DFT results

| formula | space group | system | experiment | functional | remark | result |
|---|---|---|---|---|---|---|
| L-Mg₂NF | - | - | - | r²SCAN | - | heat of formation -2.0 eV atom⁻¹ |
| SnGa₂Br₆ | No. 146 | - | - | HSE06+D3 | - | computed band-gap energy 3.2 eV |
| Al₂Ir₃Ti₃ | No. 123 | - | - | r²SCAN | - | computed band-gap energy 0.0 eV |
| ZrY₂N₃ | No. 164 | face: (0 0 1) | - | GGA-PBEsol | - | weighted surface energy of the Wulff shape 1.28 J/m2; percentage of total facet area from the dominant form in the equilibrium morphology 100 %; particle flatness (Wulff model) 1; elongation of the equilibrium morphology 1.01; Wulff shape sphericity Ψ 0.81; E_form (5 nm NP) -1.744 eV atom⁻¹ |
| Zn₄Ag₄Y₃ | No. 71 | - | - | r²SCAN | - | heat of formation -0.3 eV atom⁻¹ |
| ordered Ba₃La₂Zr₀.₂₅Ti₁.₇₅Nb₂O₁₅ | No. 156 | - | - | r²SCAN | - | atomic volume 14 Å³ per atom |
| orthorhombic VCrO₄ (1 1 2) | No. 63 | - | - | the study of adsorption in HSE06+D4 (starting from r2SCAN's structures) | - | adsorption energy of hydrogen from HSE06 with the D4 dispersion correction -1.11 eV |
| Bi₃GaNd₅ (10-10) | No. 193 | - | - | RPBE | - | O adsorption energy (RPBE) -2.20 eV; ΔE_ads(CO) at the RPBE level -0.89 eV; RPBE-calculated ΔE_ads(O) − ΔE_ads(CO) -1.31 eV |
| TlPd₅Se | No. 123 | - | - | r²SCAN | - | atomic volume 17 Å³ per atom |
| CuRb₃Se₂ (11-20) | No. 167 | - | - | r2SCAN+rVV10 | - | ionization potential 2.7 eV |
| InZn₄Ag₈ | No. 215 | - | - | r²SCAN | - | atomic volume 17 Å³ per atom |
| CoGeAs | No. 31 | - | - | r²SCAN | the magnetic order is undecided | maximum local magnetic moment 0.35 μ_B; volume magnetization μ0M 0.06 T; absolute value of the spin polarization at EF 17 %; energetic preference for ferromagnetism over the lowest-lying alternative ordering 1 meV per magnetic atom |
| GaPdZr₄ (1 0 0) | No. 124 | - | - | r²SCAN | - | E_surf 1.8 J/m2 |
| GaCuSe₂ | No. 115 | - | GaCuSe2 (I-42d): band gap = 1.69 eV (single crystal), band gap = 1.68 eV (bulk); GaCuSe2 (chalcopyrite, I-42d): density = 5.56 g/cm³ | HSE | - | computed smallest direct gap 0.95 eV; computed band-gap energy (incl. SOC) 0.87 eV; calculated density 5.47 g/cm³; signed distance to the hull of all other phases (positive above) 13 meV per atom |
| BeZnSi₂N₄ | No. 7 | - | - | HSE06+D3 | - | computed smallest direct gap 6.33 eV; calculated density 4.28 g/cm³; signed distance to the hull of all other phases (positive above) 34 meV per atom |
| CuMnZr₄ | No. 97 | - | - | r²SCAN | - | maximum local magnetic moment 3.23 μ_B; volume magnetization μ0M 0.00 T; absolute value of the spin polarization at EF 0.00 %; energetic preference for ferromagnetism over the lowest-lying alternative ordering -22 meV per magnetic atom |
| InSc₂S | No. 194 | - | - | r²SCAN | - | shear modulus 50 GPa; Young modulus 125 GPa |
| orthorhombic BiSbSe₃ | No. 62 | - | - | r2SCAN+D4 | - | shear modulus 14 GPa; Young modulus 36 GPa |
| Tl₂Nd₅Te₂ | No. 64 | - | - | a learned potential, on slabs that it relaxed and DFT didn't | - | average surface energy of the equilibrium crystal shape from slabs relaxed with a machine-learned potential rather than DFT 0.95 J/m2; area fraction of the dominant facet family in the Wulff shape (MLIP-relaxed slabs, no DFT relaxation) 32 %; flatness of the Wulff polyhedron based on surface slabs relaxed only with a machine-learned force field 1.43; equilibrium morphology elongation (slabs optimised with an ML potential, not with DFT) 1.02; Wulff shape sphericity (MLIP-relaxed slabs, no DFT relaxation) 0.93 |
| MnBe2Si | R3m | - | - | r²SCAN | - | heat of formation 0.0 eV atom⁻¹ |
| Nb₈Co₇BiSr₁₆O₄₈ | No. 2 | - | - | r2SCAN+U | - | total magnetic moment per atom 0.0 μ_B/atom |
| Cs₂N₂O₅ | No. 46 | - | - | r2SCAN+rVV10 | - | B0 22 GPa |
| Ga3SiCN3 | Pm | - | - | HSE | - | computed smallest direct gap 3.89 eV |
| ordered Mg₀.₂Zn₀.₈Te | No. 82 | - | - | HSE | - | computed band-gap energy 2.5 eV |
| SnAl₃Ba (1 1 2) | No. 107 | - | - | r²SCAN | - | E_surf 0.6 J/m2 |
| MoRu₅Ca₂₄O₃₆ | No. 147 | - | - | r²SCAN | - | atomic volume 13 Å³ per atom |
| L21 SnMnCo₂ | - | fluorine interstitial defect (Fᵢ) | - | r²SCAN | - | excess volume of the cell with one added F atom over the pristine cell 16.5 Å3; difference in total cell magnetic moment (with minus without one interstitial F atom) 0.98 μ_B |
| MgZnC8O8N12H20Cl4 | P-1 | - | - | HSE06+D3 | - | computed smallest direct gap 6.37 eV; calculated density 1.94 g/cm³; signed distance to the hull of all other phases (positive above) 23 meV per atom |
| Ca₃Cs₄Cl₁₀ | No. 139 | - | - | HSE | - | computed smallest direct gap 6.82 eV; computed band-gap energy (incl. SOC) 6.63 eV |
| antiperovskite AlCe₃N | - | - | - | r²SCAN | - | γ (most stable face and termination) 0.83 J/m2; work function of the most stable termination of the lowest-energy surface 2.60 eV |
| AlYO₃ | No. 185 | - | - | HSE | - | total magnetic moment per atom 0.0 μ_B/atom |
| Dy3Co3Cu | Cmcm | (010) surface, slab: large | - | r²SCAN | - | H₂O adsorption energy (r2SCAN) -1.16 eV; NH₃ adsorption energy (r2SCAN) -1.10 eV; E_ads(H₂O) − E_ads(NH₃) (r2SCAN) -0.063 eV |